## ZrHf2S6 (P-31m)
r2SCAN+rVV10 results
volume: 22.5 Å³ per atom